Calculated properties

[rev-vdW-DF2] reaction Rh(EtCp)(cod)* → Rh(EtCp)* + cod* on Rh(111) precovered with 1.3 (EtCp) per nm², 1.57 nm² cell, cod: 1,5-cyclooctadiene (remark: this method missed its lab check on clean surfaces' barriers; DFT didn't follow the whole path; the clean surface's value is doubtful): ΔΔE_TS (covered − clean, each vs. gas phase) = 0.26 eV
[r²SCAN+rVV10//rev-vdW-DF2] reaction Ru(dmpd)2* + H* → Ru(dmpd)* + Hdmpd* on Ru(0001) precovered with 5.0 H per nm², 1.59 nm² cell, Hdmpd: 2,4-dimethyl-1,3-pentadiene, dmpd: 2,4-dimethylpentadienyl (remark: the same calculation in rev-vdW-DF2 missed its lab check on clean surfaces' barriers; the search may have missed a lower arrangement of the layer; the clean surface's value is doubtful; the clean surface was searched harder than the layer; only an estimate, as no saddle converged; the clean surface's cell may differ in width): ΔΔE_TS (covered − clean, each vs. gas phase) = 0.28 eV